Relaxed structures from a DFT study of Pt on P's site in free-standing monolayer phosphorene

They can include metastable forms and reference structures, such as a clean host or a free molecule. Learned potentials proposed many of the starting structures, and made any amorphous part.

A slab (P143Pt, charge +2, net moment 1 μB), relaxed in r2SCAN+rVV10:
144
Lattice="19.7268 0 0 0 27.5215 0 0 0 18" pbc="T T F"
P 0.001 26.911 7.705
P 3.282 27.056 7.922
P 16.447 27.057 7.924
P 1.646 2.717 7.968
P 4.933 2.7 8.009
P 8.22 2.71 8.024
P 11.507 2.71 8.024
P 14.794 2.701 8.007
P 18.081 2.717 7.97
P 0 4.184 7.978
P 3.301 4.18 8.026
P 6.577 4.176 8.047
P 13.151 4.176 8.048
P 16.427 4.181 8.026
P 1.678 25.537 7.984
P 18.05 25.538 7.984
P 4.948 25.6 8.025
P 8.224 25.619 8.044
P 11.504 25.619 8.044
P 14.781 25.602 8.025
P 6.58 27.086 8.007
P 9.864 27.089 8.018
P 13.148 27.086 8.007
P 9.864 4.178 8.053
P 1.644 7.291 8.139
P 4.925 7.29 8.135
P 8.217 7.295 8.127
P 11.511 7.295 8.127
P 14.803 7.291 8.134
P 18.084 7.292 8.138
P 6.575 22.527 8.14
P 9.864 22.513 8.13
P 13.153 22.528 8.14
P 0 8.756 8.167
P 3.284 8.761 8.164
P 6.571 8.758 8.155
P 9.864 8.756 8.151
P 13.157 8.758 8.155
P 16.443 8.761 8.163
P 1.643 11.876 8.202
P 4.928 11.878 8.194
P 8.217 11.882 8.185
P 11.51 11.882 8.185
P 14.799 11.878 8.193
P 18.085 11.876 8.202
P 0.001 13.345 8.205
P 3.285 13.346 8.201
P 6.572 13.346 8.194
P 9.864 13.344 8.19
P 13.156 13.346 8.194
P 16.443 13.346 8.201
P 1.644 16.474 8.196
P 4.929 16.474 8.194
P 8.217 16.481 8.191
P 11.511 16.481 8.191
P 14.799 16.474 8.194
P 18.084 16.474 8.196
P 0.001 17.942 8.197
P 3.286 17.944 8.194
P 6.57 17.944 8.189
P 9.864 17.942 8.19
P 13.158 17.944 8.189
P 16.442 17.944 8.193
P 1.644 21.081 8.165
P 4.919 21.075 8.173
P 8.214 21.054 8.161
P 11.514 21.055 8.161
P 14.809 21.076 8.173
P 18.084 21.081 8.165
P 0.001 22.545 8.185
P 3.28 22.552 8.187
P 16.448 22.552 8.187
Pt 0.001 0.317 9.817
P 3.27 0.376 10.024
P 16.458 0.376 10.026
P 1.641 1.865 10.044
P 18.087 1.865 10.047
P 6.574 0.392 10.096
P 9.864 0.404 10.107
P 13.154 0.392 10.096
P 4.925 1.852 10.094
P 8.216 1.867 10.11
P 11.511 1.867 10.11
P 14.803 1.854 10.092
P 0 4.921 10.099
P 3.288 4.932 10.145
P 16.44 4.933 10.145
P 1.625 24.896 10.149
P 18.103 24.897 10.149
P 6.574 4.95 10.161
P 9.864 4.958 10.163
P 13.154 4.951 10.161
P 1.638 6.393 10.205
P 4.925 6.412 10.205
P 8.217 6.419 10.199
P 11.511 6.419 10.199
P 14.803 6.412 10.205
P 18.089 6.392 10.204
P 6.573 23.402 10.212
P 9.864 23.388 10.203
P 13.155 23.402 10.212
P 4.94 24.884 10.161
P 8.225 24.857 10.162
P 11.503 24.857 10.162
P 14.788 24.884 10.161
P 0 9.561 10.267
P 3.288 9.56 10.265
P 6.575 9.562 10.257
P 9.864 9.565 10.252
P 13.153 9.562 10.257
P 16.44 9.56 10.265
P 1.644 11.032 10.286
P 4.932 11.032 10.277
P 8.219 11.029 10.268
P 11.509 11.029 10.267
P 14.796 11.032 10.277
P 18.084 11.032 10.285
P 0.001 14.178 10.295
P 3.288 14.177 10.291
P 6.575 14.178 10.284
P 9.864 14.181 10.279
P 13.153 14.178 10.284
P 16.44 14.177 10.291
P 1.644 15.648 10.287
P 4.931 15.647 10.285
P 8.219 15.645 10.281
P 11.509 15.645 10.281
P 14.797 15.647 10.285
P 18.084 15.648 10.287
P 0.001 18.789 10.28
P 3.286 18.787 10.279
P 6.572 18.786 10.275
P 9.864 18.787 10.275
P 13.156 18.786 10.275
P 16.442 18.787 10.279
P 1.643 20.257 10.261
P 4.929 20.258 10.27
P 8.218 20.251 10.263
P 11.511 20.251 10.263
P 14.799 20.258 10.27
P 18.085 20.257 10.261
P 0.001 23.416 10.252
P 3.287 23.424 10.256
P 16.441 23.425 10.256

A slab (P143Pt, charge +1), relaxed in r2SCAN+rVV10:
144
Lattice="19.7268 0 0 0 27.5215 0 0 0 18" pbc="T T F"
P 0.001 26.896 7.699
P 3.284 27.054 7.938
P 16.445 27.055 7.939
P 1.649 2.721 7.966
P 4.936 2.699 8.008
P 8.222 2.703 8.027
P 11.505 2.703 8.027
P 14.791 2.7 8.005
P 18.078 2.72 7.966
P 0 4.184 7.971
P 3.305 4.182 8.015
P 6.581 4.176 8.039
P 9.864 4.179 8.044
P 13.146 4.176 8.038
P 16.423 4.182 8.014
P 1.681 25.535 8.007
P 18.047 25.536 8.006
P 4.951 25.601 8.042
P 14.777 25.602 8.042
P 6.582 27.088 8.023
P 9.864 27.094 8.035
P 13.146 27.088 8.023
P 1.645 7.298 8.132
P 4.928 7.296 8.128
P 8.219 7.298 8.119
P 11.509 7.298 8.118
P 14.8 7.296 8.126
P 18.083 7.298 8.131
P 9.864 8.768 8.146
P 9.864 22.519 8.141
P 8.226 25.617 8.061
P 11.501 25.617 8.061
P 0.001 8.761 8.163
P 3.286 8.766 8.16
P 6.573 8.766 8.152
P 13.155 8.766 8.15
P 16.442 8.766 8.159
P 1.644 11.881 8.209
P 4.931 11.881 8.202
P 8.219 11.882 8.194
P 11.508 11.882 8.193
P 14.796 11.881 8.2
P 18.084 11.881 8.208
P 0.001 13.347 8.213
P 3.287 13.349 8.211
P 16.441 13.349 8.21
P 6.575 13.351 8.205
P 9.864 13.352 8.201
P 13.153 13.351 8.204
P 1.645 16.475 8.205
P 4.931 16.474 8.203
P 8.219 16.476 8.2
P 11.509 16.476 8.2
P 14.797 16.474 8.202
P 18.083 16.475 8.204
P 0.001 17.941 8.205
P 3.288 17.944 8.202
P 6.573 17.946 8.197
P 9.864 17.946 8.197
P 13.154 17.946 8.197
P 16.44 17.944 8.202
P 1.645 21.085 8.175
P 4.922 21.078 8.18
P 8.216 21.053 8.168
P 11.512 21.053 8.168
P 14.806 21.078 8.179
P 18.083 21.085 8.174
P 0.001 22.547 8.199
P 6.578 22.532 8.152
P 13.15 22.532 8.151
P 3.282 22.553 8.2
P 16.446 22.553 8.199
Pt 0 0.334 9.793
P 3.27 0.385 10.035
P 16.457 0.386 10.036
P 1.641 1.875 10.044
P 18.086 1.876 10.045
P 6.575 0.399 10.108
P 9.864 0.407 10.121
P 13.153 0.399 10.107
P 4.926 1.862 10.095
P 8.217 1.879 10.116
P 11.51 1.879 10.116
P 14.801 1.863 10.093
P 0 4.924 10.089
P 3.29 4.936 10.131
P 16.437 4.936 10.13
P 6.577 4.951 10.149
P 13.151 4.952 10.148
P 9.864 4.958 10.152
P 1.639 6.394 10.194
P 4.928 6.414 10.196
P 8.218 6.426 10.189
P 11.51 6.426 10.188
P 14.799 6.415 10.194
P 18.088 6.393 10.193
P 9.864 9.559 10.25
P 6.576 23.397 10.224
P 9.864 23.382 10.215
P 13.152 23.397 10.224
P 1.628 24.892 10.17
P 4.943 24.882 10.177
P 8.226 24.859 10.177
P 11.502 24.859 10.177
P 14.785 24.882 10.176
P 18.1 24.892 10.169
P 0 9.56 10.263
P 3.289 9.56 10.262
P 6.577 9.558 10.255
P 13.15 9.558 10.254
P 16.438 9.56 10.261
P 1.645 11.029 10.288
P 4.934 11.03 10.281
P 8.221 11.031 10.273
P 11.507 11.031 10.273
P 14.794 11.03 10.28
P 18.083 11.029 10.287
P 0 14.18 10.301
P 3.289 14.179 10.299
P 6.577 14.178 10.294
P 9.864 14.179 10.29
P 13.151 14.178 10.293
P 16.438 14.179 10.298
P 1.645 15.648 10.294
P 4.933 15.65 10.293
P 14.794 15.65 10.292
P 18.083 15.648 10.293
P 8.22 15.651 10.29
P 11.508 15.651 10.29
P 0 18.79 10.286
P 3.288 18.788 10.285
P 6.574 18.785 10.282
P 9.864 18.784 10.282
P 13.154 18.785 10.281
P 16.44 18.789 10.284
P 1.644 20.256 10.269
P 4.931 20.259 10.274
P 8.219 20.256 10.268
P 11.509 20.256 10.267
P 14.797 20.259 10.274
P 18.084 20.256 10.268
P 0.001 23.414 10.266
P 3.29 23.421 10.269
P 16.438 23.422 10.268

A slab (P143Pt, charge +1), relaxed in r2SCAN+rVV10:
144
Lattice="19.7268 0 0 0 27.5215 0 0 0 18" pbc="T T F"
P 19.634 26.589 7.43
P 14.811 2.736 7.844
P 18.065 2.782 7.783
P 11.518 2.713 7.928
P 0.049 4.171 7.915
P 13.154 4.191 7.924
P 16.423 4.255 7.866
P 16.434 26.89 7.908
P 1.693 2.704 8.037
P 4.981 2.724 8.022
P 8.242 2.717 7.97
P 3.33 4.187 7.988
P 6.613 4.206 7.977
P 9.88 4.191 7.958
P 11.52 7.338 8.046
P 13.129 27.01 7.974
P 9.844 27.051 8.043
P 1.656 7.308 8.089
P 4.94 7.319 8.088
P 8.234 7.336 8.061
P 14.802 7.334 8.054
P 18.097 7.317 8.072
P 0.016 8.774 8.129
P 3.293 8.78 8.138
P 6.579 8.795 8.122
P 9.876 8.809 8.105
P 13.163 8.808 8.106
P 16.457 8.785 8.117
P 17.982 25.323 8.074
P 14.733 25.498 8.067
P 11.468 25.559 8.09
P 6.547 27.068 8.131
P 1.647 11.884 8.202
P 4.933 11.886 8.197
P 8.221 11.893 8.187
P 11.509 11.897 8.185
P 14.798 11.893 8.19
P 18.086 11.888 8.2
P 0.003 13.35 8.211
P 3.288 13.353 8.212
P 6.574 13.359 8.209
P 9.864 13.365 8.204
P 13.155 13.363 8.205
P 16.444 13.356 8.208
P 1.639 16.474 8.228
P 4.926 16.473 8.228
P 8.21 16.475 8.227
P 11.499 16.477 8.225
P 14.79 16.479 8.224
P 18.076 16.477 8.227
P 3.282 17.942 8.241
P 6.566 17.946 8.236
P 9.853 17.946 8.236
P 13.144 17.946 8.234
P 16.434 17.946 8.239
P 19.721 17.941 8.241
P 11.489 21.04 8.243
P 4.907 21.078 8.248
P 8.195 21.053 8.242
P 14.786 21.064 8.248
P 6.559 22.535 8.248
P 9.846 22.513 8.225
P 13.126 22.513 8.236
P 4.896 25.597 8.228
P 8.188 25.594 8.15
P 3.324 27.147 8.211
P 1.634 21.064 8.26
P 18.077 21.086 8.257
P 0.005 22.543 8.297
P 16.427 22.536 8.298
P 3.259 22.551 8.284
P 1.529 26.063 8.78
Pt 0.07 0.343 9.372
P 18.102 1.827 9.797
P 16.472 0.389 9.933
P 14.841 1.853 9.917
P 13.181 0.426 10.012
P 11.549 1.899 10.02
P 0.001 4.911 10.029
P 16.437 4.936 9.999
P 13.166 4.953 10.04
P 9.902 0.44 10.092
P 1.622 1.876 10.133
P 8.279 1.92 10.074
P 5.04 2.012 10.145
P 3.312 4.953 10.089
P 6.612 4.985 10.086
P 9.887 4.975 10.067
P 1.639 6.385 10.148
P 11.534 6.433 10.103
P 14.808 6.416 10.105
P 18.091 6.381 10.124
P 8.252 6.453 10.124
P 6.62 0.481 10.178
P 4.951 6.435 10.155
P 0.005 9.554 10.238
P 3.295 9.556 10.246
P 6.586 9.56 10.234
P 9.873 9.563 10.222
P 13.155 9.561 10.223
P 16.442 9.555 10.23
P 11.485 24.859 10.23
P 14.753 24.87 10.229
P 3.396 0.574 10.252
P 1.647 11.023 10.277
P 4.938 11.028 10.273
P 8.228 11.033 10.262
P 11.514 11.037 10.26
P 14.801 11.027 10.263
P 18.087 11.02 10.272
P 3.286 14.166 10.308
P 6.574 14.165 10.306
P 9.86 14.169 10.303
P 13.149 14.17 10.302
P 16.436 14.17 10.305
P 19.724 14.168 10.307
P 1.642 15.634 10.312
P 4.929 15.636 10.314
P 8.215 15.639 10.313
P 11.504 15.641 10.31
P 14.792 15.639 10.308
P 18.081 15.635 10.31
P 3.282 18.755 10.336
P 6.562 18.763 10.329
P 9.847 18.757 10.332
P 13.141 18.759 10.328
P 16.427 18.763 10.333
P 19.716 18.757 10.335
P 1.635 20.221 10.344
P 4.918 20.233 10.334
P 8.206 20.234 10.334
P 11.492 20.228 10.338
P 14.783 20.231 10.34
P 18.074 20.223 10.341
P 6.575 23.375 10.333
P 9.852 23.378 10.3
P 13.123 23.384 10.306
P 4.921 24.84 10.345
P 18.079 24.844 10.265
P 8.213 24.854 10.273
P 3.302 23.331 10.382
P 19.684 23.33 10.398
P 16.396 23.397 10.368
P 1.631 24.751 10.57

A slab (P143Pt, net moment 1 μB), relaxed in r2SCAN+rVV10:
144
Lattice="19.7268 0 0 0 27.5215 0 0 0 18" pbc="T T F"
P 19.572 26.668 7.476
P 14.827 2.749 7.892
P 18.078 2.771 7.901
P 16.444 4.262 7.943
P 16.439 26.9 7.885
P 8.247 2.739 8.007
P 11.529 2.734 7.957
P 0.06 4.168 8.032
P 6.614 4.222 8.039
P 9.888 4.209 8.002
P 13.171 4.204 7.974
P 17.952 25.28 7.975
P 14.73 25.513 8.019
P 13.122 27.021 7.954
P 9.843 27.056 8.031
P 4.983 2.743 8.088
P 3.326 4.198 8.077
P 1.661 7.303 8.138
P 4.949 7.324 8.129
P 8.241 7.342 8.101
P 11.528 7.343 8.085
P 14.808 7.335 8.093
P 18.103 7.312 8.117
P 9.883 8.812 8.136
P 13.171 8.811 8.136
P 16.464 8.787 8.147
P 8.185 25.603 8.13
P 11.465 25.565 8.056
P 6.55 27.08 8.129
P 1.7 2.699 8.176
P 0.021 8.775 8.162
P 3.295 8.78 8.17
P 6.587 8.802 8.15
P 1.647 11.889 8.219
P 4.934 11.892 8.214
P 8.224 11.9 8.207
P 11.513 11.904 8.207
P 14.802 11.899 8.209
P 18.088 11.893 8.215
P 0.005 13.358 8.235
P 3.288 13.359 8.234
P 6.575 13.363 8.231
P 9.866 13.371 8.228
P 13.159 13.37 8.23
P 16.447 13.364 8.233
P 1.636 16.468 8.249
P 4.922 16.466 8.247
P 8.208 16.467 8.248
P 18.075 16.469 8.25
P 6.563 17.937 8.245
P 8.189 21.038 8.227
P 11.481 21.014 8.231
P 14.776 21.013 8.243
P 1.632 21.052 8.236
P 4.902 21.071 8.23
P 18.074 21.062 8.234
P 0 22.531 8.248
P 3.253 22.545 8.246
P 6.556 22.525 8.22
P 9.844 22.492 8.197
P 13.127 22.477 8.195
P 16.405 22.495 8.237
P 4.89 25.619 8.212
P 3.325 27.178 8.231
P 11.498 16.467 8.25
P 14.789 16.47 8.252
P 3.279 17.935 8.251
P 9.852 17.935 8.251
P 13.141 17.936 8.257
P 16.432 17.939 8.254
P 19.719 17.936 8.254
P 1.511 26.105 8.761
Pt 0.116 0.374 9.43
P 16.482 0.354 9.927
P 14.852 1.82 9.942
P 18.103 1.813 9.907
P 13.182 0.406 10.001
P 11.56 1.886 10.033
P 9.915 0.429 10.086
P 8.296 1.908 10.096
P 0.005 4.939 10.135
P 6.62 5.006 10.144
P 9.896 4.989 10.11
P 13.176 4.967 10.091
P 16.444 4.953 10.075
P 11.543 6.445 10.144
P 6.643 0.468 10.185
P 5.064 1.991 10.197
P 3.327 4.985 10.169
P 1.649 6.417 10.207
P 14.813 6.436 10.15
P 18.091 6.413 10.177
P 4.966 6.466 10.202
P 8.263 6.469 10.166
P 9.878 9.575 10.249
P 13.161 9.572 10.249
P 8.212 24.844 10.245
P 11.487 24.844 10.188
P 18.06 24.848 10.169
P 14.752 24.857 10.174
P 3.422 0.558 10.292
P 1.672 1.88 10.272
P 0.009 9.562 10.266
P 3.298 9.566 10.272
P 6.59 9.572 10.258
P 16.448 9.563 10.256
P 1.651 11.033 10.296
P 4.941 11.038 10.292
P 8.233 11.044 10.283
P 11.52 11.047 10.282
P 14.807 11.037 10.283
P 18.092 11.032 10.29
P -0.001 14.168 10.331
P 3.285 14.167 10.33
P 6.572 14.166 10.328
P 9.859 14.168 10.326
P 13.15 14.169 10.329
P 16.439 14.168 10.331
P 1.641 15.637 10.335
P 4.928 15.638 10.335
P 8.213 15.639 10.335
P 11.503 15.639 10.337
P 14.795 15.639 10.338
P 18.082 15.638 10.337
P 3.277 18.767 10.337
P 6.554 18.771 10.33
P 9.84 18.761 10.34
P 13.131 18.752 10.349
P 16.431 18.767 10.341
P 19.715 18.768 10.34
P 1.633 20.235 10.327
P 4.913 20.243 10.322
P 8.2 20.238 10.325
P 11.488 20.228 10.334
P 14.774 20.226 10.343
P 18.073 20.238 10.328
P 3.287 23.339 10.339
P 19.67 23.339 10.337
P 6.569 23.371 10.301
P 9.851 23.37 10.265
P 13.125 23.373 10.253
P 16.391 23.382 10.301
P 4.916 24.836 10.317
P 1.614 24.76 10.524

A slab (P143Pt, net moment 1 μB), relaxed in r2SCAN+rVV10:
144
Lattice="19.7268 0 0 0 27.5215 0 0 0 18" pbc="T T F"
P 19.602 26.904 7.687
P 16.417 26.976 7.822
P 17.996 25.422 7.862
P 14.736 25.549 7.941
P 13.125 27.054 7.929
P 8.248 2.742 8.017
P 11.531 2.735 7.986
P 14.825 2.729 7.961
P 18.105 2.723 7.978
P 9.892 4.211 8.038
P 13.179 4.2 8.027
P 16.466 4.203 8.035
P 8.196 25.621 8.018
P 11.472 25.595 7.983
P 4.9 25.669 8.049
P 6.571 27.113 8.018
P 9.848 27.083 7.975
P 4.97 2.739 8.053
P 0.046 4.167 8.074
P 3.332 4.217 8.076
P 6.607 4.214 8.064
P 8.24 7.324 8.135
P 11.53 7.319 8.13
P 14.817 7.308 8.141
P 8.182 21.035 8.138
P 11.478 21.012 8.128
P 14.776 21.013 8.133
P 18.075 21.053 8.138
P 6.551 22.523 8.117
P 9.838 22.489 8.091
P 13.125 22.476 8.082
P 16.41 22.494 8.119
P 19.716 22.527 8.14
P 1.649 25.649 8.054
P 3.26 27.16 8.056
P 1.705 2.723 8.168
P 1.66 7.295 8.172
P 4.952 7.315 8.158
P 18.102 7.297 8.163
P 0.018 8.763 8.192
P 3.297 8.77 8.193
P 6.592 8.79 8.174
P 9.886 8.79 8.166
P 13.177 8.782 8.168
P 16.464 8.771 8.18
P 1.648 11.88 8.223
P 4.934 11.881 8.218
P 8.224 11.886 8.21
P 11.514 11.888 8.207
P 14.803 11.885 8.211
P 18.09 11.882 8.219
P 0.006 13.349 8.226
P 3.29 13.349 8.225
P 6.576 13.352 8.22
P 9.868 13.356 8.214
P 13.159 13.356 8.215
P 16.447 13.352 8.22
P 1.638 16.466 8.213
P 4.92 16.463 8.212
P 8.204 16.462 8.206
P 11.496 16.459 8.202
P 14.79 16.461 8.203
P 18.079 16.464 8.207
P 3.279 17.935 8.202
P 6.56 17.934 8.195
P 9.85 17.928 8.189
P 13.142 17.927 8.189
P 16.434 17.931 8.191
P 19.721 17.933 8.199
P 1.635 21.066 8.154
P 4.893 21.075 8.165
P 3.257 22.554 8.161
Pt 0.121 0.384 9.716
P 16.45 0.303 9.914
P 13.165 0.371 10.01
P 14.833 1.798 10.005
P 18.091 1.756 10.001
P 18.042 24.872 10.036
P 6.629 0.418 10.102
P 9.896 0.401 10.058
P 5.009 1.894 10.134
P 8.271 1.881 10.091
P 11.544 1.858 10.052
P 13.175 4.954 10.145
P 13.126 23.365 10.143
P 11.486 24.834 10.098
P 14.757 24.842 10.079
P 8.21 24.851 10.129
P 3.349 0.448 10.171
P 0.011 4.938 10.176
P 16.455 4.94 10.157
P 3.333 4.974 10.183
P 6.611 4.984 10.176
P 9.893 4.973 10.151
P 1.659 6.411 10.239
P 8.256 6.449 10.202
P 11.54 6.434 10.193
P 14.818 6.42 10.204
P 18.096 6.412 10.23
P 4.967 6.456 10.23
P 11.489 20.246 10.239
P 14.775 20.247 10.242
P 8.201 20.254 10.244
P 18.069 20.259 10.241
P 3.254 23.434 10.23
P 6.551 23.399 10.183
P 9.842 23.369 10.156
P 16.404 23.38 10.179
P 19.689 23.416 10.197
P 1.586 24.911 10.172
P 4.918 24.885 10.158
P 1.731 1.933 10.268
P 0.01 9.567 10.289
P 3.299 9.569 10.291
P 6.592 9.574 10.278
P 9.879 9.575 10.27
P 13.164 9.571 10.271
P 16.45 9.568 10.28
P 1.653 11.039 10.307
P 4.943 11.041 10.301
P 8.235 11.047 10.293
P 11.522 11.045 10.289
P 14.807 11.042 10.293
P 18.093 11.038 10.302
P -0.002 14.181 10.313
P 3.286 14.179 10.313
P 6.573 14.178 10.308
P 9.861 14.18 10.303
P 13.15 14.181 10.303
P 16.438 14.181 10.308
P 1.642 15.65 10.306
P 4.929 15.649 10.305
P 8.215 15.65 10.3
P 11.504 15.651 10.297
P 14.794 15.652 10.298
P 18.082 15.651 10.302
P 3.273 18.791 10.28
P 6.555 18.787 10.272
P 9.842 18.779 10.267
P 13.133 18.773 10.268
P 16.428 18.785 10.268
P 19.714 18.791 10.276
P 1.629 20.261 10.253
P 4.914 20.263 10.261

A slab (P143Pt, charge +1), relaxed in HSE06:
144
Lattice="19.7035 0 0 0 27.4992 0 0 0 18" pbc="T T F"
P 1.695 25.584 7.61
P 18.009 25.584 7.609
P 0 27.004 7.673
P 3.337 27.078 7.751
P 16.367 27.078 7.751
P 4.978 25.591 7.869
P 14.726 25.591 7.869
P 6.61 27.08 7.904
P 9.852 27.075 7.942
P 13.094 27.08 7.904
P 4.925 2.682 8.032
P 8.207 2.729 8.01
P 11.497 2.729 8.01
P 14.778 2.682 8.032
P 8.23 25.591 7.965
P 11.473 25.591 7.965
P 1.616 2.578 8.143
P 18.088 2.578 8.143
P 0 4.057 8.146
P 6.547 4.183 8.089
P 9.852 4.202 8.074
P 13.157 4.183 8.089
P 0 22.524 8.092
P 6.571 22.521 8.136
P 9.852 22.49 8.12
P 13.133 22.521 8.136
P 3.231 4.077 8.164
P 16.473 4.077 8.164
P 4.911 7.258 8.232
P 8.205 7.273 8.213
P 11.499 7.273 8.213
P 14.793 7.258 8.232
P 9.852 8.741 8.243
P 8.199 21.029 8.192
P 11.505 21.029 8.192
P 1.66 21.091 8.198
P 4.885 21.114 8.24
P 14.819 21.114 8.24
P 18.044 21.091 8.198
P 3.257 22.601 8.202
P 16.447 22.601 8.202
P 1.638 7.242 8.263
P 18.065 7.242 8.263
P 0 8.708 8.285
P 3.268 8.722 8.274
P 6.553 8.732 8.253
P 13.151 8.732 8.253
P 16.436 8.722 8.274
P 1.641 11.87 8.312
P 4.923 11.872 8.305
P 8.208 11.875 8.296
P 11.495 11.875 8.296
P 14.781 11.873 8.304
P 18.063 11.87 8.312
P 0 13.339 8.319
P 3.281 13.341 8.316
P 6.565 13.343 8.31
P 9.852 13.344 8.305
P 13.139 13.343 8.31
P 16.423 13.341 8.316
P 1.642 16.487 8.31
P 4.921 16.485 8.308
P 8.205 16.492 8.302
P 11.499 16.492 8.302
P 14.783 16.485 8.308
P 18.061 16.487 8.31
P 0 17.953 8.297
P 3.282 17.956 8.301
P 6.557 17.959 8.292
P 9.852 17.957 8.292
P 13.147 17.959 8.292
P 16.422 17.956 8.301
P 1.549 25.09 9.781
P 18.155 25.09 9.781
P 3.331 0.221 9.905
P 16.373 0.221 9.905
P 6.598 0.338 10.007
P 13.106 0.338 10.007
P 9.852 0.382 10.028
P 4.965 24.973 10.019
P 14.738 24.973 10.019
Pt 0 27.297 9.989
P 1.573 1.513 10.128
P 18.131 1.513 10.128
P 4.918 1.755 10.054
P 8.206 1.842 10.058
P 11.498 1.842 10.058
P 14.786 1.755 10.054
P 0 23.568 10.063
P 8.223 24.88 10.088
P 11.481 24.88 10.088
P 0 4.854 10.236
P 6.567 4.902 10.204
P 9.852 4.914 10.193
P 13.137 4.902 10.204
P 6.553 23.444 10.163
P 9.852 23.398 10.16
P 13.151 23.444 10.163
P 3.23 23.633 10.203
P 16.474 23.633 10.203
P 3.284 4.87 10.257
P 16.419 4.87 10.257
P 1.636 6.331 10.31
P 18.068 6.331 10.31
P 4.915 6.358 10.279
P 8.206 6.38 10.261
P 11.498 6.38 10.261
P 14.789 6.358 10.279
P 6.566 9.536 10.34
P 9.852 9.536 10.332
P 13.138 9.536 10.34
P 0 18.844 10.349
P 1.637 20.316 10.298
P 4.917 20.313 10.331
P 8.207 20.298 10.303
P 11.497 20.298 10.302
P 14.787 20.313 10.33
P 18.067 20.316 10.298
P 0 9.538 10.362
P 3.283 9.538 10.356
P 16.421 9.539 10.355
P 1.641 11.009 10.376
P 4.926 11.009 10.368
P 8.209 11.007 10.358
P 11.495 11.007 10.357
P 14.778 11.009 10.368
P 18.063 11.009 10.376
P 0 14.182 10.391
P 3.283 14.182 10.389
P 6.569 14.182 10.383
P 9.852 14.188 10.377
P 13.135 14.182 10.383
P 16.421 14.182 10.389
P 1.641 15.653 10.384
P 4.926 15.653 10.383
P 8.208 15.657 10.377
P 11.496 15.657 10.377
P 14.778 15.653 10.383
P 18.062 15.653 10.384
P 3.275 18.842 10.357
P 6.557 18.835 10.351
P 9.852 18.825 10.351
P 13.147 18.835 10.351
P 16.428 18.842 10.357

A slab (P143Pt, charge +1), relaxed in HSE06:
144
Lattice="19.7035 0 0 0 27.4992 0 0 0 18" pbc="T T F"
P 19.676 26.524 7.43
P 18.043 2.765 7.882
P 1.672 2.724 8.017
P 8.221 2.707 8.04
P 11.498 2.704 8.018
P 14.787 2.724 7.963
P 0.022 4.186 7.969
P 3.314 4.196 8.034
P 6.595 4.196 8.037
P 9.861 4.179 8.035
P 13.133 4.18 8.011
P 16.4 4.234 7.968
P 16.414 26.949 7.995
P 13.123 27.027 8.048
P 4.955 2.724 8.063
P 1.649 7.291 8.118
P 4.929 7.297 8.119
P 8.218 7.308 8.101
P 11.501 7.309 8.092
P 14.781 7.306 8.098
P 18.068 7.294 8.11
P 0.008 8.756 8.135
P 3.286 8.762 8.142
P 6.569 8.769 8.133
P 9.859 8.779 8.122
P 13.142 8.779 8.123
P 16.43 8.764 8.13
P 14.733 25.518 8.103
P 11.468 25.57 8.122
P 9.836 27.054 8.091
P 1.645 11.87 8.167
P 4.928 11.872 8.165
P 8.212 11.876 8.16
P 11.495 11.877 8.159
P 14.78 11.874 8.161
P 18.063 11.871 8.166
P 0.002 13.337 8.169
P 3.285 13.339 8.171
P 6.568 13.343 8.169
P 9.853 13.347 8.166
P 13.139 13.345 8.166
P 16.423 13.34 8.168
P 1.641 16.459 8.172
P 4.926 16.46 8.172
P 8.209 16.465 8.172
P 11.493 16.468 8.172
P 14.776 16.467 8.17
P 18.058 16.462 8.171
P -0.002 17.927 8.187
P 3.282 17.928 8.186
P 6.565 17.934 8.18
P 9.849 17.937 8.183
P 13.135 17.938 8.179
P 16.419 17.934 8.185
P 11.49 21.048 8.202
P 1.636 21.05 8.216
P 4.915 21.063 8.201
P 8.2 21.05 8.2
P 14.784 21.078 8.21
P 18.06 21.078 8.218
P 6.562 22.526 8.218
P 9.845 22.517 8.2
P 13.124 22.526 8.214
P 17.981 25.422 8.202
P 4.908 25.558 8.225
P 8.187 25.59 8.164
P 3.319 27.094 8.189
P 6.537 27.052 8.155
P 0.01 22.53 8.279
P 3.265 22.531 8.255
P 16.427 22.548 8.284
P 1.552 25.985 8.788
Pt 0.027 0.27 9.38
P 18.105 1.823 9.907
P 16.445 0.404 10.03
P 14.809 1.869 10.033
P 9.872 0.429 10.144
P 13.158 0.421 10.095
P 1.578 1.847 10.078
P 8.243 1.907 10.129
P 11.518 1.892 10.099
P 0 4.923 10.074
P 16.416 4.947 10.078
P 3.295 4.958 10.127
P 6.588 4.98 10.131
P 9.865 4.974 10.125
P 13.144 4.961 10.108
P 11.509 6.437 10.149
P 3.348 0.536 10.219
P 6.582 0.463 10.2
P 4.992 1.989 10.166
P 1.633 6.403 10.173
P 4.934 6.436 10.182
P 8.228 6.45 10.162
P 14.785 6.427 10.152
P 18.069 6.398 10.162
P 0.003 9.562 10.22
P 3.288 9.565 10.226
P 6.574 9.566 10.22
P 9.858 9.568 10.213
P 13.138 9.567 10.214
P 16.422 9.563 10.218
P 1.643 11.032 10.239
P 4.93 11.035 10.237
P 8.215 11.038 10.232
P 11.498 11.04 10.231
P 14.781 11.034 10.232
P 18.064 11.03 10.236
P -0.001 14.161 10.247
P 3.285 14.161 10.249
P 6.57 14.163 10.248
P 9.853 14.166 10.245
P 13.136 14.165 10.245
P 16.418 14.163 10.246
P 1.642 15.628 10.246
P 4.927 15.631 10.248
P 8.21 15.635 10.248
P 11.495 15.636 10.246
P 14.778 15.634 10.244
P 18.061 15.629 10.245
P 11.478 24.834 10.235
P 14.75 24.849 10.24
P 3.287 18.734 10.27
P 6.565 18.745 10.262
P 9.848 18.746 10.266
P 13.134 18.75 10.262
P 16.411 18.744 10.268
P 19.698 18.733 10.271
P 1.64 20.195 10.281
P 4.921 20.211 10.27
P 8.206 20.217 10.273
P 11.489 20.218 10.275
P 14.776 20.219 10.277
P 18.059 20.201 10.28
P 6.578 23.339 10.302
P 9.849 23.351 10.275
P 13.119 23.363 10.287
P 4.922 24.798 10.329
P 8.209 24.823 10.265
P 18.078 24.79 10.34
P 3.322 23.272 10.355
P 19.672 23.265 10.388
P 16.382 23.361 10.361
P 1.645 24.672 10.57
